Calculated properties

reconstructed variant of F-bearing amorphous SiO2, one impact of a neutral 25 eV Xe atom, impacting along the normal, with in-plane distances of 0.56 Å from F (1.4 Å below the surface top) and 0.92 Å from Si (2.3 Å below the surface top), at 0 K by r2SCAN+rVV10 on r2SCAN geometries (remark: not checked against measurements; the slab is thin for this impact; one trajectory, not a mean; a learned potential made the glass) => lasting energy change (of the relaxed slab and whatever left it, at rest, over the untouched slab and the free projectile) 3.93 eV
Hf(NH2)Br4(ad) → Hf(HBr)(NH)Br3(ad) on HfN(100) (Hf/N-terminated) by RPBE//rev-vdW-DF2 (remark: this method puts whole depositions too far uphill) => reaction energy (each species adsorbed separately) 1.67 eV